Calculated properties

With DFT-r2SCAN, we obtain for a vacancy of Zn next to a vacancy of Zn in InGaZnO4 (P2/m) (with its cations ordered, in its lowest form at each charge) (remark: the supercell may bias an open shell's anisotropy; not checked against measurements) a slope of the formation energy with tensile biaxial strain in the (001) plane (charge -1, Fermi level at the valence band top) of -172 meV/% and a slope of the formation energy with tensile strain under uniaxial stress along [100] (charge -1, Fermi level at the valence band top) of -51 meV/%.

With rev-vdW-DF2, we obtain for decomposition of adsorbed Ti(HI)NI to adsorbed TiNI and adsorbed HI on N/Ti-terminated TiN(100) (remark: this method puts whole depositions too far uphill) a reaction energy (each species adsorbed separately) of 0.44 eV.

With r²SCAN-D4//ωB97X-D3(BJ), we obtain for gaseous SiF (name: fluorosilylidyne radical) (remark: not checked against measurements) a vertical ionization energy of 7.66 eV, a vertical electron affinity of 0.97 eV and an anion vertical detachment energy of 1.10 eV.

With RPBE on rescaled r²SCAN geometries, we obtain for cleavage fracture on a (111) plane decorated with Pd_Cu substitutional defects in cubic Cu (Fm-3m) (4.52 Pd per nm² or 1 per 4 primitive cells of the plane, neutral cell, cut between atomic planes 2.06 Å apart) (remark: the same calculation in r2SCAN missed its lab check) a change in the relaxed work of separation per Pd atom (its segregation energy from the crystal to the new surface, negative if it embrittles) of -0.08 eV and a relative change in the relaxed work of separation (from the pure crystal's) of -2.5 %.

With HSE06 on r²SCAN geometries, we obtain for an O atom (bonded to 3 Ga; 3.32 Å from the defect) at an O vacancy (charge 0; the missing O was bonded to 3 Ga; nearest metals Ga at 1.6 Å, Ga at 1.6 Å, Ga at 2.4 Å, Ga at 3.2 Å and Zn at 3.4 Å) in amorphous In-Ga-Zn oxide (In:Ga:Zn = 1:2:1) (remark: such values missed their lab check; a learned potential made the glass) a quadrupole coupling C_Q of ¹⁷O of 6.28 MHz.

With r²SCAN+rVV10, we obtain for Fe substituting for S in free-standing monolayer 2H-MoS2 a most stable charge with Fermi level in mid gap of 0.00 e.

With rev-vdW-DF2, we obtain for H_ad–Re_W complex, free-standing 2H-phase WSe2 single layer (remark: the same atoms are lower as another defect; such values missed their lab check) a transition level above valence band (+2/+1) of -0.32 eV, a transition level below conduction band (+2/+1) of 1.92 eV, a transition level relative to the vacuum level (+2/+1) of -5.63 eV, a transition level above valence band (+1/0) of 0.10 eV, a transition level below conduction band (+1/0) of 1.50 eV and a transition level relative to the vacuum level (+1/0) of -5.22 eV.

Calculations on the gas-phase bond fission of GeH(GeH3) yielding Ge(GeH3) + H with PBE0-D3(BJ)//ωB97X-D3(BJ) (remark: not checked against measurements) yield a bond dissociation energy at 0 K of 2.78 eV.

Calculations on an individual Ni adatom on the Ru(0001) slab with all fcc sites occupied by H atoms with RPBE (remark: the same calculation in r2SCAN+rVV10 missed its lab check on metal adatoms) yield an adsorption energy from the free atom (negative if bound) of -2.833 eV.

With DFT-r2SCAN, we obtain for an O atom (bonded to 3 In at 2.07 to 2.17 Å) in amorphous In-Ga-Zn-O (In:Ga:Zn = 2:1:1) (defect-free, quenched sample 2) (remark: such values missed their lab check; a learned potential made the glass) a quadrupole coupling C_Q of ¹⁷O of 4.04 MHz and a field-gradient asymmetry η of 0.76.

With HSE06-D3(BJ)//r²SCAN+rVV10, we obtain for the reaction O-H* + Si(nPr)Cl3 → O-SiCl3* + C3H8 (first ligand exchange) on α-cristobalite SiO2(101) with 4.9 Q3 silanols (single Si-OH) per nm² (1.63 nm² cell) (remark: r2SCAN+rVV10 missed its lab check on barriers) an activation barrier (from the adsorbed state) of 1.99 eV, a transition-state energy (relative to the separated reactants) of 1.32 eV, a reverse barrier (from the adsorbed products) of 2.96 eV and an overall barrier (largest rise from any state to a later one, desorption included) of 1.99 eV.

With HSE06 on r²SCAN geometries, we obtain for an In atom (bonded to 6 O; 3.97 Å from the defect) at an O vacancy holding two H (charge 0; as two H on metals; the missing O was bonded to 3 In and 1 Ga; nearest metals In at 2.2 Å, In at 2.2 Å, In at 2.2 Å, Ga at 2.3 Å and In at 3.1 Å) in amorphous In-Ga-Zn oxide (In:Ga:Zn = 4:1:1) (remark: such values missed their lab check, which had only other elements; a learned potential made the glass; the sign means little, as η is near 1) a quadrupole coupling C_Q of ¹¹⁵In of 326 MHz.

Calculations on the gas-phase dissociative electron attachment e⁻ + SiMe2I → SiMe2 + I⁻ with CCSD(T)//ωB97X-D3(BJ) (remark: not checked against measurements) yield a thermochemical threshold energy at 0 K of -0.69 eV.

With optB88-vdW//rev-vdW-DF2, we obtain for Ni(CH2CHCH2)Cp adsorbed on Ni(111) (remark: the same calculation in rev-vdW-DF2 missed its lab check on binding energies) a harmonic free energy of adsorption at 10 Pa (200 °C) of 0.21 eV, a harmonic free energy of adsorption at 10 Pa (300 °C) of 0.47 eV and a harmonic free energy of adsorption at 10 Pa (400 °C) of 0.73 eV.

Calculations on interstitial H at the (113) twin boundary in C54 TiSi2 (2.79 solute atoms per nm², with a the shortest axis and c the longest) with LAK + Landauer transport (remark: the same calculation in r2SCAN missed its lab check on pure metals' clean boundaries; may not be converged) yield a specific resistance added to the clean boundary's of 0.21 fΩ m², a specific resistance of 1.87 fΩ m², a mean electron reflection probability of 53.0 % and a Landauer conductance per area of 0.2837 ×10¹⁵ S/m².

Calculations on an O vacancy near the interface of SiO2 on Si-strained Si0.75Ge0.25(001) (0.1 Å into the amorphous SiO2 from interface 1, total charge 0, reaction: Si-Si + HF → Si-F + H-Si) with r²SCAN+rVV10 (remark: one path at one site in one model; not checked against measurements) yield a forward barrier of 1.61 eV, a reverse barrier of 2.87 eV and a reaction energy (final less initial state) of -1.27 eV.

Calculations on the initial uptake of tricarbonyl(trimethylenemethane)ruthenium after the inhibitor iodoethane (100 Pa; a layer with a one-molecule gap in each cell wherever it stays) on bare Ru(0001) surface versus a methylated amorphous SiO2 surface used to model SiOCH, with 2.8 Si-CH3 and 1.4 OH per nm² (precursor at 10 Pa) with transition-state theory on r²SCAN+rVV10 (no better than guessing on published processes) (remark: this method missed its lab check on sticking probabilities; first steps on ideal surfaces, not a film's selectivity; one patch of a glass that a learned potential made; the limits are for a further step that takes 1 s or no time; the slab may have a lower form; this approach missed its lab check on selectivity; uptake on Ru(0001) may be too high; uptake on SiOCH may be too low) yield a lower limit of log10 of the uptake rate on Ru(0001) over that on SiOCH (250 °C) of 9.7, a lower limit of log10 of the uptake rate on Ru(0001) over that on SiOCH (350 °C) of 8.9, a upper limit of log10 of the uptake rate on Ru(0001) over that on SiOCH (250 °C) of 11.1 and a upper limit of log10 of the uptake rate on Ru(0001) over that on SiOCH (350 °C) of 12.2.

With PBEsol on r²SCAN geometries, we obtain for interstitial H (1.7 Å into the monoclinic HfO2(010) from the electrode's outer plane; nearest its centre are H at 0.0 Å, Ti at 1.8 Å and Hf at 2.1 Å) in a stack of monoclinic HfO2(010) between TiN(001) electrodes (remark: atoms' shifts narrowly missed their lab check; one small model of the interface; the stack has a lower, rebuilt form; includes a wider rearrangement of the stack; atoms move off their sites) an initial-state Ti 2p binding-energy shift caused by the defect (one atom 1.8 Å from the defect's centre) of -0.28 eV, an initial-state Hf 4f binding-energy shift caused by the defect (one atom 2.1 Å from the defect's centre, the lower in value of 2 sorts there) of 0.47 eV, an initial-state Hf 4f binding-energy shift caused by the defect (one atom 2.1 Å from the defect's centre, the higher in value of 2 sorts there) of 0.56 eV, an initial-state O 1s binding-energy shift caused by the defect (one atom 2.1 Å from the defect's centre) of -0.73 eV, an initial-state Hf 4f binding-energy shift caused by the defect (one atom 2.4 Å from the defect's centre) of -0.07 eV and an initial-state N 1s binding-energy shift caused by the defect (one atom 2.5 Å from the defect's centre) of -0.11 eV.

Calculations on a parallel bilayer of boron phosphide on MoS2 with its upper layer shifted 5/6 of the cell's long diagonal from AbA Ab stacking (sites lettered from the bottom, anions in capitals, strained to a common lattice, AbA Bc is at 1/3) with r²SCAN+rVV10 (remark: not checked against measurements) yield an energy relative to AbA Bc stacking of 37.40 meV per unit cell, an interlayer spacing between the facing atomic planes of 3.631 Å and an electrostatic potential step (vacuum above minus below) of 147.5 mV.

With DLPNO-CCSD(T)/CBS//B3LYP-D4 plus ωB97M-V/SMD solvation, we obtain for the aqueous-phase reaction of HF with SiH3–NHSiH3 (hydrogen-rich nitride or polysilazane cluster model) that breaks the Si–N bond (3 further explicit waters, etchant at 1 mol/L, associative path) (remark: this method missed its lab check; ωB97M-V's Si-N barriers are far below those from measured etch rates) a Gibbs energy barrier at 25 °C (largest rise from the reactants or any minimum reached first) of 64.0 kJ/mol and a log10 of the Eyring rate per bond in s⁻¹ (25 °C, 1 mol/L of etchant) of 1.6.

With ωB97X-D3(BJ), we obtain for gaseous Ni(OAc)⁻ (triplet, anion of: (acetato)nickel) (remark: a ground state's spin is unsure) a zero-point energy of 1.385 eV, a lowest harmonic wavenumber of 17 cm-1 and a highest harmonic wavenumber of 3158 cm-1.

Calculations on a surface O atom (bonded to Al, and to Ta of the adsorbate; 0.5 Å above the adsorbate-free surface's top heavy atom) beside intact adsorbed TaCl5 on amorphous Al2O3 with 7.2 F per nm² (coverage 0.90 per nm²) with HSE06 ΔSCF on r²SCAN+rVV10 geometries (remark: its lab check passed, but had no case like this; one small patch, and a learned potential made the glass; the surface is metastable, as it has a lower form; a bond of the surface opens) yield a core-level O 1s binding energy (from the vacuum level of the adsorbate-free surface, calibrated to one measured line) of 537.39 eV and a core-level O 1s binding-energy shift (relative to the substrate's own line) of -0.33 eV.

With DFT-HSE06, we obtain for (Y, V) co-doped monoclinic ZrO2 (P21/c) with 3.12% Y and 3.12% V on the cation sites (stress-free, one quasi-random Zr30YVO64 cell) (remark: not checked against measurements) a mean optical permittivity of 4.55.

With PBE0-D3(BJ) on r²SCAN+rVV10 geometries, we obtain for the reaction Si-N + CH3OH → Si-OCH3 + H-N of one molecule with one Si-N bond in hydrogenated amorphous silicon nitride (a-SiN:H, 20 at.% H, Si44N62H26 supercell) (at one 1.79 Å bond picked for a low transition state and for a low product, with the attacked Si bonded to 1 H and 3 N, and the leaving N to 1 H and 2 Si at angles of 109° and 136° to the bond) (remark: the same calculation in r2SCAN+rVV10 missed its lab check on reaction energies; the glass is a bond-switching model; the molecule falls apart with next to no barrier; includes a lasting rearrangement of the glass) a reaction energy (from the free gas and the empty glass, negative if favourable) of -1.40 eV.

With scalar-relativistic PBE0, we obtain for the Ne + Os system (two neutral atoms in free space) (lowest electronic state found, relative to the separate atoms) (remark: not checked against measurements; lacks spin-orbit coupling, which matters here) an interaction energy (2.6 Å apart) of 0.225 eV, an interaction energy (2.8 Å apart) of 0.126 eV and an interaction energy (3 Å apart) of 0.067 eV.

With RPA@PBEsol on r²SCAN+rVV10 geometries, we obtain for a bilayer of WSSe (Se-W-S from the bottom) on MoSe2 midway between AbA BcB and AbA CaC stacking (sites lettered from the bottom, anions in capitals, strained to a common lattice) (remark: not checked against measurements; sensitive to the layer spacing, which this method didn't relax) an energy relative to AbA BcB stacking of 13.87 meV per unit cell.

Calculations on one CH4 molecule in BPSG oxide with atomic ratios B/Si = 3/14 and P/Si = 2/14 (simulation cell Si28B6P4O75) (at one cell's bottleneck, in a ring of 4 Si, 1 B, 2 P and 7 O atoms, centred 1.94 Å from the nearest atom of the undisturbed glass, closest contact H to O 2.14 Å) with PBE0-D3(BJ) on r²SCAN+rVV10 geometries (remark: not checked against measurements; the glass is a bond-switching model) yield a barrier to permeation (highest point of the easiest path through the glass, relative to the free gas) of 2.10 eV and a barrier to diffusion (highest point of the easiest path through the glass, relative to the lowest site) of 2.40 eV.

With r²SCAN+rVV10, we obtain for oxygen vacancy near the a-Al2O3/a-InGaZnO4 interface (6.4 Å into the amorphous InGaZnO4 from interface 1, total charge 0, reaction: the O vacancy + H2 → 2 H on its cations) (remark: one path at one site in one model; an end point may not be fully relaxed; not checked against measurements) an energy of the initial state relative to the neutral site alone and H2 in the gas of 0.32 eV.

Calculations on the gas-phase dissociation ZrCl3(SMe) → ZrCl3 + SMe with PBE0-D3(BJ)//ωB97X-D3(BJ) (remark: not checked against measurements) yield a bond dissociation energy at 0 K of 3.53 eV.

Calculations on interstitial Co in monoclinic HfO2 (P21/c) (charge 0, spin 1/2, about C1 symmetry, nucleus: O with 4 Hf at 2.10 to 2.29 Å, 2.89 Å from the atom with the most spin) with PBEsol on HSE06 geometries yield an isotropic ¹⁷O hyperfine coupling a of 2.47 MHz, an axial ¹⁷O hyperfine coupling b (A∥ = a + 2b) of 1.16 MHz, a quadrupole coupling eQVzz/h of ¹⁷O of 0.65 MHz and a net spin on the atom (in its Voronoi cell) of -0.017 electrons.

With r²SCAN on r²SCAN+rVV10 geometries, we obtain for a C atom (in C3H6O2; bonded to 2 O and C, and to Si of the surface) of reacted EtCOOH (inserted into a surface Si-Si bond) on Si(100)-(2×1):H,OH with one of each on every dimer and all OH along the same edge of the row (coverage 0.85 per nm²) (remark: other products may be lower) a Bader charge of C (ground state) of 0.46 e, a Bader charge of C (with the core hole, counting its charge) of -0.25 e and an adsorbate's gain of Bader electrons with the core hole (which overstates the charge transfer) of 0.38.

Calculations on the gas-phase reaction Mg(acac)2 → Mg(acac) + acac (acac: acetylacetonato) with PBE0-D3(BJ) (remark: not checked against measurements) yield a bond dissociation enthalpy at 298 K of 509.1 kJ/mol and a reaction entropy at 298 K and 1 bar of 214 J/(mol K).